Computed values

low-density amorphous InGaZnO<sub>4</sub> (4.75 g/cm³), O atom (bonded to 1 In, 1 Ga and 1 Zn; 3.15 Å from the defect) at an O vacancy holding one H (charge +1; as H on metal; the missing O was bonded to 2 In and 1 Ga; nearest metals Ga at 1.7 Å, In at 2.2 Å, In at 2.3 Å, Ga at 3.0 Å and Zn at 3.1 Å) / HSE06 on r2SCAN geometries (remark: such values missed their lab check; a learned potential made the glass) / oxygen-17 quadrupolar coupling C_Q: 5.89 MHz
amorphous indium zinc oxide with an atomic In:Zn ratio of 1:2, Zn atom (bonded to 4 O; 3.68 Å from the defect) at interstitial H (charge -1; as H on metal; nearest metals Zn at 1.6 Å, Zn at 1.7 Å, In at 2.8 Å, Zn at 2.8 Å and Zn at 3.3 Å) / LAK on r2SCAN geometries (remark: such values missed their lab check; a learned potential made the glass; usually not the lowest form at this charge) / ⁶⁷Zn C_Q: -21.8 MHz
ferroelectric orthorhombic HfO<sub>2</sub>, Sr<sub>Hf</sub>, spin-polarized, total moment 2 μB at charge state +2 and 1 μB at charge state +1, not the lowest-energy structure but a metastable one at charge state +1 / DD-r2SCAN (remark: the same atoms are lower as another defect) / mass-weighted atomic displacement between the relaxed +2 and +1 charge states: 3.35 amu^½ Å / maximum displacement of any atom between the q = +2 and q = +1 geometries: 0.20 Å
antiparallel MgBr<sub>2</sub>/HfSe<sub>2</sub> heterobilayer with AbC AcB stacking (MgBr<sub>2</sub> on top), site letters run upward, cations lowercase and anions uppercase, layers constrained to equal in-plane lattice constants / rev-vdW-DF2 (remark: not checked against measurements; sensitive to the choice of valence shells) / vertical distance between the nearest atomic planes of adjacent layers: 3.191 Å
GeSe<sub>2</sub> with an amorphous structure, reaction Ge-Se + H2S → Ge-SH + H-Se of one molecule with one Ge-Se bond, attack on Ge bonded to 4 Se, cleaving one typical 2.36 Å bond to Se that bridges 2 Ge at 102° / transition-state theory on r2SCAN+rVV10 (remark: not checked against measurements; a learned potential made the glass; no tunnelling or back reaction) / log10 of the pre-exponential factor in s⁻¹ at 900 °C, including the zero-point contribution: 12.4
V_O + N near the interface of a-SiO<sub>2</sub> on a-InGaZnO<sub>4</sub> (model 2), a-InGaZnO<sub>4</sub> side of interface 1, d = 1.2 Å / DFT (r2SCAN) (remark: one site in one model; the defect moves or rebonds away from this site; a nearby site is lower; a lower state of another sort isn't counted; a lower structure may be missing; an unsure charge correction; its depth differs with its charge; not checked against measurements) / N binding energy with E<sub>F</sub> at midgap of a-InGaZnO<sub>4</sub> (free-atom reference, positive = bound): 3.66 eV
dissociation of adsorbed CH<sub>3</sub>CH<sub>2</sub>OH into adsorbed CH<sub>3</sub>CHOH and H on O-precovered Mo(110) (10.7 O atoms per nm²), 1.12 nm² surface supercell / harmonic transition-state theory on rev-vdW-DF2 (remark: this method missed its lab check on clean surfaces' barriers; the layer has a lower arrangement that the search missed) / log10 of the forward rate constant in s⁻¹ at 200 °C: 0.8 / log10 of the forward rate constant in s⁻¹ at 300 °C: 2.7 / log10 of the forward rate constant in s⁻¹ at 400 °C: 4.1
hafnon (HfSiO<sub>4</sub>), Ti<sub>Hf</sub>-V<sub>Si</sub> pair, charge -1, spin 1/2, about C2v symmetry, nucleus: O with 1 O at 1.31 Å and 2 Hf at 2.14 to 2.81 Å, with the most spin, mean of 2 alike / hybrid DFT (HSE06) / ¹⁷O A-tensor eigenvalue of smallest magnitude: 40.4 MHz / ¹⁷O HFC principal value A<sub>ii</sub> (second largest in magnitude): 46.2 MHz / ¹⁷O principal hyperfine coupling constant (largest in magnitude): -217 MHz / core contribution to the ¹⁷O Fermi contact term: 72.3 MHz
Pd substituting for one Si atom at a depth of 6.1 Å in Si-terminated CoSi<sub>2</sub>(111) / r2SCAN+rVV10 on rescaled rev-vdW-DF2 geometries (remark: the same calculation in rev-vdW-DF2 missed its lab check on pure metals; the thin clean slab is slightly more stable with its upper planes slid) / Pd-for-Si substitution energy vs. solid palladium and silicon: 1.03 eV
gaseous SeMe(OtBu), name: (tert-butoxo)(methyl)selenium / binary-encounter-Bethe (BEB) theory on G0W0 levels//ωB97X-D3(BJ) (remark: not checked against measurements) / k<sub>iz</sub> (Maxwellian, T<sub>e</sub> = 2 eV): 6.9e-16 m³/s / k<sub>iz</sub> (Maxwellian, T<sub>e</sub> = 3 eV): 4.9e-15 m³/s / k<sub>iz</sub> (Maxwellian, T<sub>e</sub> = 5 eV): 3e-14 m³/s / k<sub>iz</sub> (Maxwellian, T<sub>e</sub> = 10 eV): 1.5e-13 m³/s
corundum (Al<sub>2</sub>O<sub>3</sub>), C<sub>Al</sub>-Zn<sub>Al</sub> pair, most stable geometry for each charge state / DD-r2SCAN (remark: the supercell may bias an open shell's anisotropy; not checked against measurements) / biaxial strain coefficient of the formation energy ((001) plane, tensile strain positive) in charge state +1, Fermi energy at the valence-band maximum: 3 meV/% / strain derivative of the defect formation energy for uniaxial stress along [100] (tensile strain positive), charge state +1, E<sub>F</sub> at the VBM, minimum over defect orientations: -14 meV/% / upper limit over orientations of the formation energy vs. tensile strain slope, uniaxial stress along [100], charge +1, Fermi energy at the valence band edge: 11 meV/%
beta-Ga<sub>2</sub>O<sub>3</sub> in C2/m, Cl<sub>O</sub>-N<sub>O</sub> pair, charge +1, spin 1/2, on the O site with 3 Ga at a mean 1.91 Å and the O site with 3 Ga at a mean 1.87 Å, about C1 symmetry, nucleus: Ga with 4 O at 1.82 to 1.88 Å, 3.4 Å from the atom with the most spin / PBEsol on HSE06 geometries / C<sub>Q</sub>(⁶⁹Ga): 17.5 MHz / local spin population from Voronoi analysis: -0.001 electrons
gas-phase dissociative electron attachment e⁻ + IrCp(N2) → Ir(N2)⁻ + Cp / CCSD(T)//ωB97X-D3(BJ) (remark: not checked against measurements; a ground state's spin is unsure) / 0 K thermochemical threshold energy: 2.19 eV
Cu diffusion in bulk Ru / rev-vdW-DF2 (remark: the same calculation in r2SCAN missed its lab check) / energy difference between substitutional Cu and the most stable state of Cu there: 0.00 eV / energy of the Cu–vacancy complex on Ru sites above the most stable Cu configuration there: 2.67 eV
the reaction Cu(P(CH3)3)(Cp)* → Cu(P(CH3)3)* + (Cp)* on Al-terminated θ-CuAl2(001) precovered with 21.9 Cu per nm², 1.83 nm² cell / harmonic transition-state theory on RPBE//rev-vdW-DF2 (remark: an adsorbate's ring lies on the surface, and has nearly left its metal; it may split as it lands; the layer has a lower arrangement that the search missed; the saddle has no imaginary mode on a rigid slab; the layer is metastable; may be too fast, as any rise to the separated fragments isn't counted) / log10 of the forward rate constant in s⁻¹ at 200 °C: 12.1 / log10 of the forward rate constant in s⁻¹ at 300 °C: 12.1 / log10 of the forward rate constant in s⁻¹ at 400 °C: 12.2
second transition state in the aqueous cleavage of the Si-O bond of SiH(OSiH3)2-OSiH3 (a cluster model of hydrogen silsesquioxane) by HF2⁻, 3 further explicit waters, etchant at 1 mol/L, associative path; at this point: 2 H transfers / ωB97M-V/SMD//B3LYP-D4 / WBI of the Si–O bond to the leaving group: 0.67 / IAO atomic charge at the Si centre: 1.66 e / charge of the departing O atom in the intrinsic atomic orbital basis: -1.00 e
cyclo-C(CH<sub>3</sub>)CH<sub>2</sub>CH<sub>2</sub>CHCH adsorption structure on Ir(100) / r2SCAN+rVV10//rev-vdW-DF2 (remark: the same calculation in rev-vdW-DF2 missed its lab check) / formation energy referenced to gas-phase CH<sub>4</sub> and H<sub>2</sub>: 3.99 eV
Al<sub>3</sub>Nb in I4/mmm, Sn solute, Δμ<sub>i</sub> ≤ 0 and vacancy E<sub>f</sub> ≥ 0 as the only bounds on the rich limits, no limits from other compounds / PBEsol on r2SCAN geometries (remark: the same calculation in r2SCAN missed its lab check) / equilibrium E<sub>a</sub> for Al-vacancy-assisted diffusion from the ground-state site, Nb-rich: 2.27 eV / Q (V_Al mechanism, equilibrium, Al-rich, from the most stable site): 2.84 eV
Si vacancy with 2 N in place of 2 C beside it near the interface of SiO2 on the polar faces of 4H-SiC, 4H-SiC(0001) Si-face/SiO<sub>2</sub>, interface no. 1, 3.2 Å on the semiconductor side / HISS (remark: one site in one model; a broken-symmetry spin state; the same calculation in HSE06 missed its lab check) / E<sub>t</sub> − E<sub>v</sub> (0/-1), 4H-SiC: 1.87 eV
BN in F-43m, B<sub>N</sub>, charge 0, spin 1, about Cs symmetry, nucleus: N with 4 B at 1.54 to 1.58 Å, 2.57 Å from the atom with the most spin, mean of 2 alike / DD-PBE0 on HSE06 geometries (remark: the ground state is unsure) / isotropic part of the nitrogen-14 hyperfine tensor: 4.25 MHz / ¹⁴N anisotropic hyperfine constant b (A∥ = a + 2b): 1.51 MHz / ¹⁴N nuclear quadrupole coupling constant: -0.26 MHz / local spin population from Voronoi analysis: 0.049 electrons
amorphous Ga-Zn oxide (Ga:Zn = 2:1), Ga atom (with a share of the trapped electrons; neighbours O at 1.86, 1.87 and 1.92 Å; nearest metal Ga at 2.43 Å; 1.75 Å from the defect) at an O vacancy (charge 0; the missing O was bonded to 2 Ga and 1 Zn; nearest metals Ga at 1.4 Å, Ga at 1.7 Å, Zn at 2.3 Å, Ga at 3.1 Å and Ga at 3.1 Å) / r2SCAN ΔSCF (remark: not checked against measurements; a learned potential made the glass) / core-electron binding energy shift ΔCEBE of Ga 2p from the Ga mean in the defect-free film: -0.61 eV
wurtzite AlN in P6<sub>3</sub>mc, Hf<sub>Al</sub>-O<sub>N</sub> pair, charge -1, spin 1/2, about Cs symmetry, nucleus: Al with 4 N at 1.88 to 1.89 Å, 5.32 Å from the atom with the most spin, mean of 2 alike / hybrid DFT (HSE06) (remark: the isotropic part lacks core polarization) / smallest-magnitude principal component of A(²⁷Al): 17.9 MHz / intermediate-magnitude principal value of the ²⁷Al hyperfine tensor: 18.0 MHz / largest-magnitude principal component of A(²⁷Al): 21.7 MHz
galena (PbS) in Fm-3m, Ta on Pb's site / r2SCAN+rVV10 / d<sub>min</sub>(Ta–S), q = +3: 2.47 Å / magnitude of the Ta displacement from its lattice site for defect charge +3: 0.01 Å
O vacancy close to the SiO<sub>2</sub>/Al<sub>0.25</sub>Ga<sub>0.75</sub>N interface for the two polar orientations of Al<sub>0.25</sub>Ga<sub>0.75</sub>N, 1.4 Å deep in a-SiO<sub>2</sub> beyond interface no. 1 (metal-polar Al<sub>0.25</sub>Ga<sub>0.75</sub>N(0001)), 1 Ga and 2 Si around the site / hybrid DFT (HSE06) (remark: one site in one model; a metastable level; includes a wider rearrangement of the stack; the carrier is trapped on other atoms nearby; not converged with the cell's size; this method missed its lab check; includes rebonding) / optical (vertical) defect level for charge 0 → +1, referenced to the valence band edge of Al<sub>0.25</sub>Ga<sub>0.75</sub>N: 0.69 eV / E<sub>relax</sub> after vertical transition (0 → +1): 2.12 eV / ΔQ between the relaxed geometries of charge states +1 and 0: 15.4 amu^½ Å
zincblende Si<sub>0.5</sub>Ge<sub>0.5</sub>, Sn<sub>Ge</sub>-V<sub>Si</sub> pair, an ordered alloy, charge +1, spin 1/2, about Cs symmetry, nucleus: Si with 4 Ge at 2.39 to 2.42 Å, 6.01 Å from the atom with the most spin, mean of 2 alike / PBEsol on HSE06 geometries (remark: sensitive to the k-mesh; the isotropic part lacks core polarization) / A<sub>iso</sub>(²⁹Si): -3.15 MHz / anisotropic ²⁹Si hyperfine constant b (A∥ = a + 2b): -2.80 MHz
amorphous Ga-Zn oxide (Ga:Zn = 5:1), O atom (bonded to 3 Ga; to 2 Ga and 1 Zn without the defect; 2.47 Å from the defect) at interstitial H (charge -1; as a hydroxyl; nearest metals Ga at 2.4 Å, Ga at 2.5 Å, Ga at 2.9 Å, Ga at 3.0 Å and Ga at 3.2 Å) / DFT (r2SCAN) (remark: such values missed their lab check; a learned potential made the glass; metals trap two of the electrons; includes a lasting rearrangement of the glass) / oxygen-17 quadrupolar coupling C_Q: 5.80 MHz / η (EFG): 0.49
reaction in which H<sub>2</sub>O<sub>2</sub> oxidizes the Si-Si bond of the silicon model cluster Si(SiH<sub>3</sub>)F<sub>2</sub>-SiH<sub>3</sub> in water, multistep oxidation, 1 extra explicit water, 1 M etchant / ωB97M-V/SMD//B3LYP-D4 (remark: this method missed its lab check) / gas-phase ΔE<sub>el</sub> part of the activation Gibbs energy at 25 °C: 121.9 kJ/mol / solvation part of ΔG<sub>act</sub> (continuum model, T = 25 °C): -80.0 kJ/mol / ΔZPE term of the free-energy barrier ΔG‡ at 25 °C: 7.0 kJ/mol / thermal enthalpy contribution to ΔG‡ at 25 °C: -1.3 kJ/mol / activation entropy term −TΔS‡ at 25 °C: 51.2 kJ/mol
ordered Hf<sub>0.5</sub>Zr<sub>0.5</sub>O<sub>2</sub> in Cmmm, Au<sub>i</sub> / DD-RSH-CAM (remark: a further charge may be stable; a lower state may be missing; the carriers may be the host's own; this method missed its lab check) / upper limit of the stable charge-state range: 5 e / lowest stable charge state q: -1 e
amorphous indium gallium zinc oxide with an atomic ratio of In:Ga:Zn = 1:2:1, Ga atom (bonded to 4 O at 1.82 to 1.93 Å) (the lower in coupling of 2 such), undefected host, quenched structure no. 7 / r2SCAN with semicore states (remark: such values missed their lab check; a learned potential made the glass) / ⁷¹Ga quadrupolar coupling constant C_Q: -12.1 MHz
pristine Cu<sub>2</sub>O(111), surface Cu atom (bonded to O, and to O of the adsorbate; 0.6 Å below the adsorbate-free surface's top heavy atom) beside intact adsorbed acetic acid, adsorbed at a surface density of 0.81 × 10¹⁴ per cm² / r2SCAN on r2SCAN+rVV10 geometries (remark: another termination may be more stable; the surface is metastable, as it has a lower form; includes a rearrangement of the slab) / ground-state q<sub>Bader</sub>(Cu): 0.59 e / final-state Bader charge of Cu, including the core-hole charge: 1.16 e
C in Fd-3m, Na<sub>C</sub>, charge -2, spin 1/2, about C3v symmetry, nucleus: C with 3 C at 1.46 Å and 1 Na at 1.91 Å, 3.15 Å from the atom with the most spin, mean of 3 alike / r2SCAN on HSE06 geometries (remark: in a test radical the isotropic part was over 25% off the all-electron value) / A<sub>iso</sub>(¹³C): 6.00 MHz / dipolar part of the ¹³C hyperfine interaction, (A∥ − A<sub>iso</sub>)/2: 5.28 MHz
substitutional fluorine impurity (F_O) in amorphous In-Ga-Zn-O of composition In:Ga:Zn = 2:1:3, O site, originally CN = 4 with r(Zn–O) = 1.94, 1.97 Å and r(In–O) = 2.12, 2.27 Å / hybrid DFT (HSE06) (remark: a learned potential made the glass; not checked against measurements; one site in one model) / Fermi level, counted upwards from the conduction band minimum, at which the ion takes two electrons and parts into a neutral O vacancy and a distant ion (charge +1): 0.54 eV